Calculations on nickel interstitial at the 90° Shockley partial in cubic Si (elemental silicon) (Fd-3m, #227) (Burgers vector 1/6⟨112⟩, line along ⟨110⟩, glide plane (111), core structure: glide set, with the single-period reconstruction, one defect per 15.4 Å of line) with HSE06 on r2SCAN geometries (remark: not checked against measurements) yield an equilibrium charge state q at the dislocation core for EF = E_VBM + Eg/2 of 0.00 e and an equilibrium charge state q in the bulk for EF = E_VBM + Eg/2 of 0.00 e.